WC gives a N_O center (next to 1 Co, 1 Pt and 2 Zn) in CoZnPt2O4 [P2/m, no. 10] (1-in-16 replacement) (remark: doubtful: it includes the strain energy of another functional's geometry) a ΔE_sub of 2.41 eV.
MACE-MPA-0+D3(BJ) (machine-learned potential) gives a Cl_Se center (site 1 of 2) in Al4TeSe2S [P3m1, no. 156] (1-in-8 replacement) a ΔE_sub of -0.08 eV.